[r2SCAN+rVV10] triclinic Ge4Se3S [P-1, #2], Ru_i, atomically ordered alloy (remark: this charge state isn't settled): r_min(Ru–Ge), charge state q = 0 = 2.35 Å